Simulation summary

SnHg₂Cd₂S₅ (space group Imm2) was studied in rev-vdW-DF2, where its cell volume per atom equals 27.8 Å3/atom. Y₄Al₃N₇ (space group R3m) was studied in PET-OMat-S (machine-learned potential), where its lowest optical phonon frequency at Γ (imaginary shown as negative) equals -61.15 cm^-1. Cs₃Au₂I (space group Immm) was studied in PET-OMat-S (machine-learned potential), where its lowest optical phonon frequency at Γ (imaginary shown as negative) equals 26.68 cm^-1. Within DFT-r2SCAN, Li₆NCl₃ (space group P-3m1) is found to have an E_f of -1.46 eV atom⁻¹. La₄Pd₂Zn₂BC (space group I4/mmm) was studied in AM05, where its E_f equals -0.23 eV atom⁻¹. ordered Sn₀.₂Ge₀.₈ (space group R3m) ([0001] axis strained uniaxially by +1.6%) was studied in DFT-r2SCAN, where its density of states within about 0.2 eV of the Fermi energy equals 0.038 states/eV per atom, its strain energy equals 2.552 meV per atom and its stress along the uniaxial loading direction (positive for tension) equals 1.985 GPa. Within rev-vdW-DF2, ordered Ba₀.₅Sr₀.₅Si₂ (space group Immm) is found to have a density of states within about 0.2 eV of the Fermi energy of 0.454 states/eV per atom. Within r2SCAN+rVV10, PdTeO₃ (space group P2₁/m) is found to have an a of 3.885 angstrom, a lattice parameter b of 6.245 angstrom, a cell length c of 6.397 angstrom, a ρ of 6.190 g/cm^3, a mean distance to the closest neighbouring atom of 1.929 angstrom and a lattice parameter β (conventional cell) of 102.9 °.